Computed values

[HSE06-D3(BJ)//r2SCAN+rVV10 with a CCSD(T) cluster correction] low-cristobalite SiO2(101) carrying 4.9 single silanol (≡Si–OH) sites per nm², etch step (*O)2SiF2 + CHF3(g) → (*O)SiF3 + *OCHF2 (CHF3 breaking the Si-O back bond; once the site has reacted with 1 HF), simulation box with 1.63 nm² in-plane area (remark: r2SCAN+rVV10 missed its lab check on barriers): activation energy from the adsorbed state = 2.68 eV, barrier height relative to the separated reactants = 2.44 eV, reverse activation energy = 2.38 eV, largest energy rise from any state to a later one on the reaction profile (overall barrier) = 2.68 eV
[RPBE//r2SCAN+rVV10] otherwise hydrogen-covered silicon (110) surface, reaction GeH3Cl(g) → GeH3* + Cl* (dissociative adsorption) at two bonded surface atoms (bare Si and bare Si), slab model with a 1.25 nm² lateral cell (remark: r2SCAN+rVV10 missed its lab check on barriers): activation energy from the adsorbed state = 0.08 eV, transition state energy with respect to the isolated reactants = 0.21 eV, reverse activation energy = 2.06 eV, maximum uphill energy along the reaction pathway, from any state to any later one = 0.21 eV